DFT results

a free-standing (111) film of 5 cation layers cut from polar orthorhombic (Pca21) HfO2 (polar axis c, with 5 H2O taken up on each face per 45 Å² cell) was studied in PBEsol on r2SCAN+rVV10 geometries (remark: the same calculation in r2SCAN+rVV10 missed its lab check; includes the effect of the field from its faces' net charge), where its adsorption energy per H2O relative to the bare film (negative if favorable) equals -1.074 eV.
an unsupported (011) nanosheet comprising 8 cationic layers of orthorhombic Pca21-ZrO2 (c-axis polarization, 38 Å² cell, 1 H2O added to each surface, 1 H⁺ relocated from the positively poled to the negatively poled surface) was studied in r2SCAN on r2SCAN+rVV10 geometries (remark: not checked against measurements; rough, as the bare film leaves this phase), where its cumulative H2O adsorption energy per cell on the initially bare film (negative if energetically favoured) equals -2.341 eV.
Within PBEsol on r2SCAN+rVV10 geometries, a free-standing Hf0.5Zr0.5O2 slab (parent phase: tetragonal P42/nmc, orientation: (112), cation layers: 8) (indexed with a = 3.6 Å, b = 3.6 Å, c = 5.2 Å, Hf and Zr on alternating planes, each surface with 3 × (2 F in place of one O) per 37 Å²) (remark: not checked against measurements; the film left that phase as it relaxed, and what it became depends on the search; rough, as the bare film leaves this phase) is found to have a ΔE per O → 2 F exchange vs. the bare slab (HF in, H2O out, negative if favorable) of -1.909 eV.